{"formula": "uncovered (111) face of iridium", "case": "C atom (bonded to H and 2 C, and to Ir of the surface; C-C 1.43 to 1.48 Å, C-surface Ir 2.28 Å) of intact adsorbed CpH, at a coverage of 0.98/nm²", "xc": "PBEsol ΔSCF on r2SCAN+rVV10 geometries", "remark": "not checked against measurements", "core-level C 1s binding-energy shift (relative to C bonded to H and 2 C in gaseous CpH, 1.35 and 1.46 Å from its heavy neighbours, after adding the adsorbate-free surface's work function) [eV]": -0.50}
{"formula": "α-cristobalite SiO2(101) surface with 4.9 single silanol groups per nm²", "case": "C atom (in a molecule with no bond to the surface; bonded to 3 H and O) of intact adsorbed SiMe3(OMe), at a coverage of 0.61/nm²", "xc": "r2SCAN ΔSCF on r2SCAN+rVV10 geometries", "remark": "not checked against measurements", "core-level C 1s binding-energy shift (relative to C bonded to 3 H and O in gaseous SiMe3(OMe)) [eV]": -0.07, "initial-state part of the C 1s shift (relative to C bonded to 3 H and O in gaseous SiMe3(OMe)) [eV]": 0.67, "final-state (screening) part of the C 1s shift (relative to C bonded to 3 H and O in gaseous SiMe3(OMe)) [eV]": -0.74}